ordered MoS0.5Se1.5 [No. 31], Cl replacing Se (site 1 of 3), 1 in 12 by PBE+D3(BJ) -> unit cell dimension a 3.232 Å, length of lattice vector b 5.599 Å, unit-cell parameter c 12.54 Å, average nearest-neighbor distance at the 3-coordinate dopant site 2.498 Å, ΔV_atom/V_atom -0.881 %
MgCu2-type Al2Ca, La replacing Ca, 6.25% La by PBE -> unit cell dimension a 8.011 Å, average nearest-neighbor distance at the 16-coordinate dopant site 3.362 Å, ΔV_atom/V_atom -0.001 %
Zr3Si3N8 [C2] by PET-OMat-S+D3(BJ) (machine-learned potential) -> enthalpy of formation -1.3 eV atom⁻¹
Mg3CdF8 [P2/m] by PBE (remark: doubtful: the cell isn't fully relaxed) -> atomic volume 13 Å³ per atom
FePS3, two-dimensional crystal by LDA -> IP 4.8 eV
AlGaIn2O6 [No. 146] by PBE -> incompressibility 178 GPa
AlGaO3(11-20) surface [No. 148], 9.9 Å film by HSE06@PBE -> E_vac − E_CBM 4.5 eV
GeSiTaTi [No. 25] by PBE -> enthalpy of formation -0.3 eV atom⁻¹